[r2SCAN] Au3In in Pmmn, #59, (001) in-plane biaxial strain of -0.75%: longest In bond length in the first coordination shell = 3.046 Å, strain along the (001) plane normal = 0.959 %
[r2SCAN] RhIn2 in Cmc2_1, #36, uniaxially strained by +3% along [001]: longest In bond length in the first coordination shell = 2.731 Å, ⟨ε⊥⟩ = -1.268 %
[HSE06] ordered InP0.4As0.6 in Cm, #8, pressure: 6 GPa: longest In bond length in the first coordination shell = 2.574 Å, volumetric strain = -7.712 %
[r2SCAN] YInO3 in Pnma: longest In bond length in the first coordination shell = 2.213 Å